When Tm(SO4)(OH) in P2_1/c is calculated with r2SCAN meta-GGA, the phonon cut-off frequency ν_max is 3754 1/cm, the mean phonon frequency is 632 1/cm, the Debye temperature ΘD based on the mean phonon frequency ⟨ω⟩ is 1212 K, the max. phononic bandgap width is 2421 1/cm, the ZPE is 117.5 meV atom⁻¹ and the specific heat at constant volume at 298 K is 0.438 kJ/(kg K). When Li6PS5I in Cc is calculated with r2SCAN meta-GGA, the phonon cut-off frequency ν_max is 587 1/cm, the maximum ωLO(Γ) is 587 1/cm, the mean phonon frequency is 264 1/cm, the Debye temperature ΘD based on the mean phonon frequency ⟨ω⟩ is 507 K, the max. phononic bandgap width is 49 1/cm and the ZPE is 49.2 meV atom⁻¹. When Y3ONS2 in C2/m is calculated with r2SCAN meta-GGA, the phonon cut-off frequency ν_max is 690 1/cm, the maximum ωLO(Γ) is 689 1/cm, the mean phonon frequency is 269 1/cm, the Debye temperature ΘD based on the mean phonon frequency ⟨ω⟩ is 516 K, the max. phononic bandgap width is 60 1/cm and the ZPE is 50.0 meV atom⁻¹. We ran r2SCAN+U on CrZrSnO6 in P42nm and found that its phonon cut-off frequency ν_max is 782 1/cm, its mean phonon frequency is 372 1/cm, its Debye temperature ΘD based on the mean phonon frequency ⟨ω⟩ is 714 K, its max. phononic bandgap width is 0 1/cm, its ZPE is 69.2 meV atom⁻¹ and its specific heat at constant volume at 298 K is 0.472 kJ/(kg K). When rubidium hexachloroplumbate(IV) in Fm-3m is calculated with r2SCAN+rVV10, the phonon cut-off frequency ν_max is 298 1/cm, the maximum ωLO(Γ) is 292 1/cm, the mean phonon frequency is 124 1/cm, the Debye temperature ΘD based on the mean phonon frequency ⟨ω⟩ is 238 K, the max. phononic bandgap width is 74 1/cm and the ZPE is 23.1 meV atom⁻¹. When CaMnSnO4 in Imma is calculated with r2SCAN+U, the phonon cut-off frequency ν_max is 662 1/cm, the maximum ωLO(Γ) is 662 1/cm, the mean phonon frequency is 324 1/cm, the Debye temperature ΘD based on the mean phonon frequency ⟨ω⟩ is 621 K, the max. phononic bandgap width is 0 1/cm and the ZPE is 60.2 meV atom⁻¹. When thiogallate-type cadmium aluminum sulfide is calculated with r2SCAN meta-GGA, the phonon cut-off frequency ν_max is 501 1/cm, the maximum ωLO(Γ) is 501 1/cm, the mean phonon frequency is 257 1/cm, the Debye temperature ΘD based on the mean phonon frequency ⟨ω⟩ is 492 K, the max. phononic bandgap width is 31 1/cm and the ZPE is 47.7 meV atom⁻¹. We ran r2SCAN meta-GGA on Sr2YZrO6 in P2_1/c (remark: may be too low, without LO-TO splitting) and found that its phonon cut-off frequency ν_max is 700 1/cm. We ran r2SCAN meta-GGA on Zr2CS MAX phase in P63/mmc and found that its phonon cut-off frequency ν_max is 571 1/cm, its mean phonon frequency is 303 1/cm, its Debye temperature ΘD based on the mean phonon frequency ⟨ω⟩ is 580 K, its max. phononic bandgap width is 161 1/cm, its ZPE is 56.3 meV atom⁻¹ and its specific heat at constant volume at 298 K is 0.363 kJ/(kg K). We ran r2SCAN+rVV10 on Zr2SeS3 in Pmn21 and found that its phonon cut-off frequency ν_max is 339 1/cm, its mean phonon frequency is 201 1/cm, its Debye temperature ΘD based on the mean phonon frequency ⟨ω⟩ is 385 K, its max. phononic bandgap width is 0 1/cm, its ZPE is 37.3 meV atom⁻¹ and its specific heat at constant volume at 298 K is 0.383 kJ/(kg K). When Ba2Zn2SbAsF2 in P4mm is calculated with r2SCAN meta-GGA (remark: may be too low, without LO-TO splitting), the phonon cut-off frequency ν_max is 309 1/cm. When BaMg2Bi2 in P-3m1 is calculated with r2SCAN+rVV10, the phonon cut-off frequency ν_max is 254 1/cm, the maximum ωLO(Γ) is 246 1/cm, the mean phonon frequency is 124 1/cm, the Debye temperature ΘD based on the mean phonon frequency ⟨ω⟩ is 239 K, the max. phononic bandgap width is 59 1/cm and the ZPE is 23.1 meV atom⁻¹. We ran r2SCAN meta-GGA on bismuth oxyselenide in I4/mmm and found that its phonon cut-off frequency ν_max is 514 1/cm, its maximum ωLO(Γ) is 513 1/cm, its mean phonon frequency is 198 1/cm, its Debye temperature ΘD based on the mean phonon frequency ⟨ω⟩ is 379 K, its max. phononic bandgap width is 62 1/cm and its ZPE is 36.8 meV atom⁻¹. When SrYCuSe2S in Cmcm is calculated with r2SCAN meta-GGA, the phonon cut-off frequency ν_max is 304 1/cm, the maximum ωLO(Γ) is 304 1/cm, the mean phonon frequency is 146 1/cm, the Debye temperature ΘD based on the mean phonon frequency ⟨ω⟩ is 280 K, the max. phononic bandgap width is 0 1/cm and the ZPE is 27.1 meV atom⁻¹. We ran r2SCAN meta-GGA on ordered Ag2Te0.5S2.5 in I4/m and found that its phonon cut-off frequency ν_max is 256 1/cm, its mean phonon frequency is 134 1/cm, its Debye temperature ΘD based on the mean phonon frequency ⟨ω⟩ is 257 K, its max. phononic bandgap width is 0 1/cm, its ZPE is 24.9 meV atom⁻¹ and its specific heat at constant volume at 298 K is 0.332 kJ/(kg K). When Co3MnTe4 in P-43m is calculated with r2SCAN meta-GGA (remark: may be too low, without LO-TO splitting), the phonon cut-off frequency ν_max is 230 1/cm.